Calculated properties

We ran DD-r2SCAN on a Cl atom occupying an O lattice site in bixbyite In2O3 (Ia-3) (in its lowest form at each charge) (remark: not checked against measurements) and found that its relaxation volume of the defect with charge +1, electron chemical potential at the VBM is 11.8 Å^3, its relaxation volume ΔV_rel of the +1 charge state, Fermi energy at the conduction band edge is 17.5 Å^3, its (dE_f/dε_∥)_min over orientations, (001) biaxial strain, tension positive, q = +1, E_F = E_VBM is -162 meV/%, its largest (most positive) strain derivative of the formation energy among defect orientations, (001) biaxial tension, charge state +1, Fermi level at the valence band maximum is -100 meV/%, its rate of change of the formation energy with uniaxial-stress tensile strain along [110], q = +1, Fermi energy at the valence band edge, lowest value over orientations is -107 meV/% and its max. dE_f/dε over orientations (uniaxial stress ∥ [110], tensile ε > 0, q = +1, E_F = E_VBM) is 7 meV/%. We ran PBE0-D3(BJ)/SMD//B3LYP-D4 with no outer waters on the conversion of [Zn(H2O)6]²⁺ to the neutral complex [Zn(S2O3)(H2O)5] in aqueous solution by uptake of S2O3²⁻ and loss of H2O (ligand, in any protonation state: thiosulfate) (remark: the same calculation in ωB97M-V/SMD missed its lab check; the method's mean absolute error on like measurements is 8.8 log units) and found that its common logarithm of the equilibrium binding constant at 25 °C is 12.4. We ran r2SCAN on PBEsol geometries on randomly distributed Rh vacancies in orthorhombic RhSi (Pnma) (6.0 per 100 lattice sites, or 12% of the Rh sites) and found that its N(E_F) is 0.29 states/(eV atom). When Pd on Ta's site in theta-TaN (P-6m2) is calculated with RPBE (remark: not checked against measurements), the Ω_rel is 1.5 Å^3, the dE_f/dε for biaxial strain in the (001) plane, tension positive is -128 meV/% and the formation energy change per unit tensile strain under [100] uniaxial stress is -45 meV/%. We ran DD-RSH-CAM on a Cl atom occupying a Sb lattice site in zinc-blende InSb (F-43m) (remark: this charge state isn't settled) and found that its nearest-neighbour distance d_NN of Cl (neighbour: In), charge 0 is 2.65 Å and its magnitude of the Cl displacement from its lattice site for defect charge 0 is 1.09 Å. When the reaction MoCl5 → MoCl5* (between the inhibitors) at a full inhibitor layer of butanal (bound by butanal → C4H7O* + ½ H2; 5.9 per nm²) on clean (110) surface of molybdenum (1.54 nm² cell) is calculated with rev-vdW-DF2//r2SCAN+rVV10 (remark: not checked against measurements; the adsorbed precursor is ionized, so this holds only at about one per cell; the inhibitors move aside, over an unknown barrier; the top may be a constrained point on the way into the layer), the activation barrier from the adsorbed state is 1.23 eV. We ran transition-state theory on optB88-vdW//r2SCAN+rVV10 on bis(ethylcyclopentadienyl)ruthenium adsorbed on a full inhibitor layer of acetylacetone (enol) (bound by Hacac + OH* → C5H7O2* + H2O; 3.0 per nm²), less one molecule per cell, on hydroxylated monoclinic ZrO2(-111) with 4.5 bridging OH nm⁻² (1.33 nm² cell) (remark: not checked against measurements; the reference layer relaxed to a lower form; with estimated vibrations) and found that its activation energy of non-dissociative desorption at 250 °C (Arrhenius) is 1.02 eV, its lg(k_des/s⁻¹), molecular desorption, T = 150 °C is 6.1, its lg(k_des/s⁻¹), molecular desorption, T = 250 °C is 8.5 and its lg(k_des/s⁻¹), molecular desorption, T = 350 °C is 10.0. We ran r2SCAN+rVV10 on an unsupported (211) nanosheet comprising 5 cationic layers of antipolar Pbca-Hf0.5Zr0.5O2 (indexed on a 10.0 × 5.2 × 5.1 Å cell, Hf and Zr in alternate planes, with 8 H2O taken up on each face per 90 Å² cell) (remark: not checked against measurements; some molecules are loosely bound and turn easily; sensitive to the arrangement of H) and found that its mean bond length in cation plane 1 from the higher-E_vac surface is 2.138 Å, its mean bond length in cation plane 2 from the higher-E_vac surface is 2.142 Å, its mean bond length in cation plane 3 from the higher-E_vac surface is 2.142 Å, its mean bond length in cation plane 4 from the higher-E_vac surface is 2.141 Å and its mean bond length in cation plane 5 from the higher-E_vac surface is 2.145 Å. We ran r2SCAN on oxygen at the coincidence-lattice interface of rhodium (111) with the tantalum-terminated (0001) face of WC-type TaN (one solute atom per 1.00 nm², matched at 16:13 surface cells, rotated by 13.9°, TaN strained by 1.5% and 1.5%) (remark: this method missed its lab check; an idealized interface, with no sites tried inside the TaN; the host has moments that may be an artifact; the conductor would break within itself first) and found that its Rice-Wang change in work of separation per solute atom, solute on the Rh fracture surface (negative if embrittling) is 0.46 eV and its Δ(2γ_int), solute on the Rh fracture surface is 0.07 J/m². We ran HSE06 on r2SCAN+rVV10 geometries on tetragonal P42/nmc HfO2 (clamped to the polar phase's (001) plane at 0% biaxial strain, in its own lowest orientation) (remark: the same calculation in r2SCAN+rVV10 missed its lab check) and found that its total energy relative to the ferroelectric orthorhombic (Pca2_1) film is 81.2 meV per formula unit. When a single Al adatom at a B step (with a triangular microfacet), with Si in every second site of its edge, of Al(111) is calculated with r2SCAN+rVV10 (remark: this method missed its lab check on metal adatoms; the added element's arrangement is assumed), the adsorption energy at the base of the step, with respect to an isolated atom (negative means binding) is -3.472 eV. When the gas-phase reaction SiHCl3 + HCOOH → SiHCl2OCHO + HCl is calculated with PW6B95-D3(BJ)//ωB97X-D3(BJ) (remark: the same calculation in ωB97M-V missed its lab check on activation energies), the activation enthalpy ΔH‡ at 298 K for the singlet pathway from isolated reactants is 62.8 kJ/mol.